Simulation summary

crystal & symmetry & system & method & remark & result \\
\hline
Se4 Te2 W3 & P-6m2, no. 187 & F(Te) defect & HSE06 hybrid DFT & - & charge-state transition level (0/1+) referenced to the VBM 1.04 eV; charge-state transition level (0/1+) under the CBM 0.05 eV \\
bismuth titanium oxide (Bi12TiO20) & I23, no. 197 & Ti(Bi) defect & HSE06 hybrid DFT & further charges may be stable & charge-state transition level (0/1+) referenced to the VBM 3.10 eV; charge-state transition level (0/1+) under the CBM 0.43 eV \\
monoclinic ZrO2 & P21/c & La on Zr's site next to Ti on Zr's site & r2SCAN meta-GGA & - & charge-state transition level (1-/0) referenced to the VBM 0.41 eV; charge-state transition level (2-/1-) referenced to the VBM 3.68 eV \\
Ca5Si2N6 & C2/m & Al on Si's site, site 4i at 0.33 0 0.43 & r2SCAN with HSE06 band edges & further charges may be stable & charge-state transition level (1-/0) referenced to the VBM 0.55 eV; charge-state transition level (1-/0) under the CBM 3.17 eV \\
barium strontium fluoride (BaSr3F8) & Pm-3m, no. 221 & H(i) defect & HSE06 hybrid DFT & - & charge-state transition level (1-/1+) referenced to the VBM 5.62 eV; charge-state transition level (1-/1+) under the CBM 3.00 eV \\
calcium magnesium selenide (CaMgSe2) & R-3m, no. 166 & Pr(Ca) defect & r2SCAN with HSE06 band edges & further charges may be stable; 4f levels left out & charge-state transition level (0/1+) referenced to the VBM 2.77 eV; charge-state transition level (0/1+) under the CBM 0.60 eV \\
Sb2 Te3 & C2/m, no. 12 & Zr(Sb) defect, 4i site at (0.24, 0, 0.68) & r2SCAN+rVV10 with HSE06 band edges & further charges may be stable & charge-state transition level (1-/1+) referenced to the VBM 0.49 eV; charge-state transition level (1-/1+) under the CBM 0.03 eV \\
In3GaO6 & Ia-3 & Mg on Ga's site & DD-RSH-CAM & further charges may be stable & charge-state transition level (0/1+) referenced to the VBM 1.13 eV; charge-state transition level (0/1+) under the CBM 2.69 eV; charge-state transition level (1-/0) referenced to the VBM 1.39 eV; charge-state transition level (1-/0) under the CBM 2.43 eV \\
Rh2O3 & Pbcn & Mn on Rh's site & r2SCAN with HSE06 band edges & further charges may be stable & charge-state transition level (1-/0) referenced to the VBM 1.81 eV; charge-state transition level (1-/0) under the CBM 0.73 eV \\
GaAl3Sb4 & P-43m & Al vacancy & r2SCAN+rVV10 with HSE06 band edges & - & charge-state transition level (0/1+) referenced to the VBM 0.20 eV; charge-state transition level (0/1+) under the CBM 0.92 eV; charge-state transition level (1-/0) referenced to the VBM 0.28 eV; charge-state transition level (1-/0) under the CBM 0.84 eV; charge-state transition level (2-/1-) referenced to the VBM 0.57 eV; charge-state transition level (2-/1-) under the CBM 0.56 eV \\
Ba1 Cl1 O2 Sb1 & Cmcm, no. 63 & N(O) defect & HSE06 hybrid DFT & further charges may be stable & charge-state transition level (1-/0) referenced to the VBM 1.23 eV; charge-state transition level (1-/0) under the CBM 2.75 eV \\
O1 P1 Y1 Zn1 & R-3m, no. 166 & Ho(Y) defect & HSE06 hybrid DFT & 4f levels left out & charge-state transition level (1-/0) referenced to the VBM 2.02 eV; charge-state transition level (1-/0) under the CBM 0.02 eV \\